[r2SCAN] cubic Cu4ScY3 in Im-3m, neutral Y-on-Cu antisite defect, 32 atoms/cell: D(E) averaged from about 0.4 eV below to about 0.4 eV above EF = 0.704 states/eV per atom
[r2SCAN] Pb2ScTaO6 in Amm2, neutral Ta-on-Pb antisite, 30-atom cell (remark: doubtful: the moment doesn't fit the electron count, so bands are partly filled on this k-mesh): net spin magnetic moment per cell = 0.777 μ_B, highest spin magnetic moment among all atomic sites = 0.210 μ_B
[PBEsol] PtPdSe2S2, two-dimensional crystal: electron affinity = 4.11 eV
[PET-OMat-S+D3(BJ) (machine-learned potential)] hexagonal ordered GaSe0.5S0.5 in P-6m2, Hg atom occupying a Ga lattice site (next to 1 Ga and 3 Se), 1 out of 16: ΔE_sub = 1.51 eV